First-principles data

LDA gives a 2D slab of InTe (ε_biax = +2% in plane) a total energy per atom referenced to zero strain of 5.932 meV atom⁻¹ and an average in-plane stress σ2D (+ tensile, − compressive) of 1.160 N/m. CHGNet 0.3.0+D3(BJ) (machine-learned potential) predicts that Sr2HfTiO6 (space group P4/mmm) (-3% uniaxial strain along [100]) has a total energy per atom referenced to zero strain of 7.820 meV atom⁻¹ and a σ (uniaxial, tension positive) of -6.384 GPa.